Simulation summary

4H-SiC, Cl_C-N_i complex, energetically preferred configuration in each charge state by HSE06 (remark: not checked against measurements) → relaxation volume in charge state 0 16.2 Å^3, rate of change of formation energy with (001) in-plane biaxial tensile strain at charge 0 -103 meV/%, slope of defect formation energy vs. axial tensile strain, uniaxial stress in the [100] direction, q = 0 -41 meV/%
GaN, Mn_Ga-H_i complex, energetically preferred configuration in each charge state by DD-r2SCAN (remark: not checked against measurements) → relaxation volume in charge state 0 9.2 Å^3, rate of change of formation energy with (001) in-plane biaxial tensile strain at charge 0 -181 meV/%, slope of defect formation energy vs. axial tensile strain, uniaxial stress in the [100] direction, q = 0 -61 meV/%
monoclinic HfO2, Lu_Hf-Y_Hf complex, energetically preferred configuration in each charge state by DD-r2SCAN (remark: not checked against measurements) → relaxation volume in charge state 0 12.2 Å^3, rate of change of formation energy with (001) in-plane biaxial tensile strain at charge 0 -271 meV/%, slope of defect formation energy vs. axial tensile strain, uniaxial stress in the [100] direction, q = 0 -128 meV/%